Calculated properties

formula, symmetry, case, method, remark, result
"amorphous MoO3, OH coverage 4.1 nm⁻² (native MoOx model)", -, "RuO4 adsorbed, A = 1.46 nm² per cell", transition-state theory on r2SCAN+rVV10, not checked against measurements; one patch of a glass that a learned potential made, Arrhenius desorption activation energy of the intact molecule at 250 °C 0.47 eV; log10 of the desorption prefactor of the molecularly adsorbed species in s⁻¹ at 250 °C 15.6; log10 of the rate coefficient for molecular desorption in s⁻¹ at 150 °C 9.9; log10 of the rate coefficient for molecular desorption in s⁻¹ at 250 °C 11.0; log10 of the rate coefficient for molecular desorption in s⁻¹ at 350 °C 11.8; log10 of the rate coefficient for molecular desorption in s⁻¹ at 450 °C 12.3
"w-GaN:Sc with Sc at 25% of cation sites, located in every other (0001) cation plane", -, "Ga36Sc12N48 periodic cell, no epitaxial constraint, relaxed lattice, free of domain walls", PBEsol, the same calculation in r2SCAN+rVV10 missed its lab check, "piezo coefficient d33 6.3 pm/V; piezo coefficient d31 -2.7 pm/V; piezo coefficient d15 -4.5 pm/V; d33,f with in-plane substrate clamping, along c 4.15 pm/V"
the reaction AlH3(N(CH3)3)* → AlH3* + N(CH3)3* on Cu(111), -, -, RPBE//rev-vdW-DF2, this method puts whole depositions too far uphill, "surface reaction energy ΔE, each adsorbate in its own cell 0.61 eV"
gaseous AuCl, -, name: gold monochloride, ωB97M-V without VV10//ωB97X-D3(BJ), -, permanent dipole moment (PDM) 4.24 D
Ag substituting for Al at the Σ5 (210)[001] symmetric tilt grain boundary in L12 Al3Sc, -, 0.89 solute atoms per nm², r2SCAN + Landauer transport, this method missed its lab check on pure metals' clean boundaries; may not be converged, ΔRA relative to the clean boundary 0.32 fΩ m²; RA 1.86 fΩ m²; mean electron reflection probability 51.7 %; Landauer conductance per unit cross-sectional area 0.2783 ×10¹⁵ S/m²
aqueous Si–N bond cleavage in Si(NH2)2(OH)-NH2 (Si3N4 cluster model) by H2O with the assistance of H3PO4, -, "3 additional explicit water molecules, 1 M etchant, associative mechanism, second alternative to the lowest pathway found", PBE0-D3(BJ)/SMD//B3LYP-D4, this method missed its lab check; ωB97M-V's Si-N barriers are far below those from measured etch rates, Δ‡G at 25 °C (greatest increase from the reactants or any preceding local minimum) 35.6 kJ mol⁻¹
chlorine substituting for oxygen in amorphous indium gallium zinc oxide (In:Ga:Zn = 3:2:1), -, mean across sites, r2SCAN, "a learned potential made the glass; not checked against measurements; some of its traps are shallow in r2SCAN, and may ionise in a larger cell", E_CBM - E(+/-) -1.09 eV
pristine (0001) facet of β-phase Si3N4, -, "Al atom (bonded to 2 C and Cl, and to N of the surface) of intact adsorbed AlMe2Cl, coverage 0.67 × 10¹⁴ cm⁻²", PBEsol ΔSCF on r2SCAN+rVV10 geometries, "not checked against measurements; the surface is metastable, as it has a lower form; at best metastable, as a reacted form is lower", Al 2p3/2 core-level shift with respect to Al bound to 2 C and Cl in gaseous dimethylaluminum chloride 0.47 eV
"In-Ga-Zn oxide (amorphous, 2:1:2 metal atomic ratio)", -, "O atom (neighbours In at 2.13 Å (which has 5 O), In at 2.20 Å (6 O), In at 2.22 Å (5 O), In at 2.52 Å (6 O); 2.34 Å from the defect) at an O vacancy (charge +2; the missing O was bonded to 3 In and 1 Zn; nearest metals In at 2.1 Å, Zn at 2.1 Å, In at 2.3 Å, In at 2.7 Å and In at 3.3 Å)", LAK on r2SCAN geometries, such values missed their lab check; a learned potential made the glass, oxygen-17 quadrupolar coupling C_Q 3.93 MHz; EFG asymmetry parameter η 0.34
polar orthorhombic (Pca21) ZrO2 with Y on 12.5% of the cation sites and compensating vacancies on 3.12% of the O sites, -, "stress-free, one quasi-random Zr28Y4O62 cell, uniform polarization reversal through the tetragonal structure", r2SCAN+rVV10, not checked against measurements; a more distorted form of the stress-free polar phase is lower; the reversed state isn't stable, barrier to the t-phase 5.0 meV per formula unit
La2MgNi2, P4/mbm, r2SCAN-relaxed structure, PBEsol, -, "ρ₀λ product along a (constant mean free path approximation) 19.7 ×10⁻¹⁶ Ω m²; resistivity–mean free path product for transport along c, constant-λ approximation 14.4 ×10⁻¹⁶ Ω m²; ρλ product (constant mean free path, from the direction-averaged conductivity) 17.5 ×10⁻¹⁶ Ω m²"
amorphous Ga-Zn mixed oxide with a molar Ga-to-Zn ratio of 2:1, -, "O atom (of a hydroxyl; neighbours Ga at 1.86 Å (which has 4 O), Zn at 1.93 Å (4 O); H at 1.001 Å; 1.0 Å from the defect) at interstitial H (charge +1; as a hydroxyl; nearest metals Zn at 2.3 Å, Ga at 2.4 Å, Zn at 2.6 Å, Zn at 2.8 Å and Ga at 3.1 Å)", HSE06 on r2SCAN geometries, such values missed their lab check; a learned potential made the glass, oxygen-17 quadrupolar coupling C_Q 6.05 MHz; EFG asymmetry parameter η 0.57
non-crystalline Ta2O5 with 4.7 surface OH groups per square nanometer, -, "reaction [C2H3O2]* + Ru(tmm)(CO)3 → [C2H3O2]Ru(tmm)(CO)2* + CO (Ru(tmm)(CO)3 = tricarbonyl(trimethylenemethane)ruthenium) at a full inhibitor layer of acetic acid (bound by AcOH + OH* → C2H3O2* + H2O; 3.9 per nm²), in-plane cell area 1.27 nm², pressure of the gas 10 Pa", transition-state theory on optB88-vdW//r2SCAN+rVV10, "not checked against measurements; from a constrained structure, not a true saddle; one patch of a glass that a learned potential made; the slab has a lower form; with estimated vibrations", "log k (base 10, k in s⁻¹) for the surface reaction from the adsorbed state at 250 °C -4.7"
amorphous SiO2 with 4.1 OH per nm², -, "reaction BuSH → SBu* + H* (by S-H scission, opening one of the surface's Si-O bonds; BuSH = butanethiol), 1.45 nm² cell, gas at 10 Pa", transition-state theory on rev-vdW-DF2//r2SCAN+rVV10, this method missed its lab check on sticking probabilities; a lower path may exist; one patch of a glass that a learned potential made; the slab has a lower form; with estimated vibrations, "log k (base 10, k in s⁻¹) for the surface reaction from the adsorbed state at 250 °C -1.7"
NBN(a) → BN(a) + N(a) on the Ir(211) facet, -, -, harmonic transition-state theory on rev-vdW-DF2, "this method missed its lab check on barriers; the barrier may be too low, as DFT didn't follow the whole path", "log10(kf/s⁻¹) at 200 °C 7.0; log10(kf/s⁻¹) at 300 °C 8.1; log10(kf/s⁻¹) at 400 °C 8.8; 300 °C reverse rate constant per site at unit coverages, log10(k/s⁻¹) -1.1"
isolated slab with 8 metal-atom layers built from bulk P42/nmc HfO2 in the (100) orientation, -, "indexed with a = 3.6 Å, b = 3.6 Å, c = 5.2 Å, 3 × (O → NH) per 37 Å² on each surface", r2SCAN+rVV10, not checked against measurements; it may have no barrier to the lower form; only metastable, "deviation of the cation interplanar spacing d_1,2 from its bulk value (planes indexed from the surface, averaged over the two film surfaces) -14.8 %; deviation of the cation interplanar spacing d_2,3 from its bulk value (planes indexed from the surface, averaged over the two film surfaces) 5.1 %; deviation of the cation interplanar spacing d_3,4 from its bulk value (planes indexed from the surface, averaged over the two film surfaces) 1.6 %; deviation of the cation interplanar spacing d_4,5 from its bulk value (planes indexed from the surface, averaged over the two film surfaces) -2.0 %"
"In-Ga-Zn oxide (amorphous, 1:3:2 metal atomic ratio)", -, "O atom (bonded to 3 Ga; 2.53 Å from the defect) at interstitial H (charge -1; as a hydroxyl; nearest metals Zn at 2.3 Å, Ga at 2.4 Å, Ga at 2.4 Å, In at 2.8 Å and In at 3.2 Å)", r2SCAN, "such values missed their lab check; a learned potential made the glass; metals trap two of the electrons, and in HSE06 such forms are almost never as stable as charge +1; includes a lasting rearrangement of the glass", oxygen-17 quadrupolar coupling C_Q 4.03 MHz; EFG asymmetry parameter η 0.77
amorphous Si2N2O, -, "reaction Si-O + HF → Si-F + H-O of one molecule with one Si-O bond, at one 1.62 Å bond picked for a low transition state, with the attacked Si bonded to 2 O and 2 N, and the leaving O to 2 Si at an angle of 94° to the bond, before the molecule comes", r2SCAN+rVV10, a learned potential made the glass, partial charge of the attacked silicon from Bader analysis 3.16 e; partial charge (Bader) on the leaving O -1.60 e
Hf(OiPr)4 adsorbed on bare Mo(110), -, "molecular adsorption, coverage 0.65 nm⁻²", r2SCAN+rVV10, "this method missed its lab check; counts from the monomer, though the vapour can be largely dimers", ΔE_ads (negative means binding) -3.70 eV
CaF2, Fm-3m, Li on Ca's site, DD-RSH-CAM, this method missed its lab check on levels, ZPL energy for electron capture by the 0 charge state 9.22 eV; structural relaxation energy after a defect of charge 0 captures an electron 3.96 eV; mean phonon energy of the q → q − 1 electron-capture transition with q = 0 48 meV; lower limit on the Huang–Rhys factor for electron capture by a center of charge 0 83.1; classical electron capture barrier ΔEb (initial charge 0) 1.75 eV; PL band maximum ħω_max for radiative capture of a CBM electron in charge state 0 5.26 eV
"a-SiOC (9 at.% C, H-free, Si42C10O64 supercell)", -, "reaction Si-O + HF → Si-F + H-O of one molecule with one Si-O bond, at a representative 1.63 Å Si–O bond, attacked Si coordinated by 4 O, leaving O by 2 Si, Si–O–Si angle 134°, before adsorption of the molecule", r2SCAN+rVV10, the glass is a bond-switching model, partial charge of the attacked silicon from Bader analysis 3.26 e; partial charge (Bader) on the leaving O -1.63 e
tetragonal Mo5Si3, I4/mcm, r2SCAN structure, PBEsol + Boltzmann transport with a constant mean free path, not checked against measurements, "Δρ⊥/ρ0 (orbital, averaged over three axes, Bλ = 100 T·nm) 2.4 %; Δρ⊥/ρ0 (orbital, averaged over three axes, Bλ = 1000 T·nm) 59 %; orbital magnetoresistance with field parallel to current (average of three axes, B times mean free path = 100 T nm) 1.1 %; orbital magnetoresistance with field parallel to current (average of three axes, B times mean free path = 1000 T nm) 17 %"
CaF⁻ formation by gas-phase elimination of atomic F from CaF2⁻, -, -, ωB97M-V//ωB97X-D3(BJ), not checked against measurements, dissociation energy D_0 5.66 eV
non-crystalline Al2O3 with 7.2 surface OH groups per square nanometer, -, "tricarbonyl(trimethylenemethane)ruthenium adsorbed on a full inhibitor layer of acetic acid (bound by AcOH + OH* → C2H3O2* + H2O; 5.4 per nm²), A = 1.11 nm² per cell", r2SCAN+rVV10, one patch of a glass that a learned potential made; the reference layer relaxed to a lower form; the slab has a lower form, "closest O···Al contact, O of the molecule to Al of the surface 3.27 angstrom; h(Ru) of the precursor above the uppermost heavy atom of the unperturbed layer 2.2 angstrom; total Bader charge of the adsorbed molecule -0.02 e"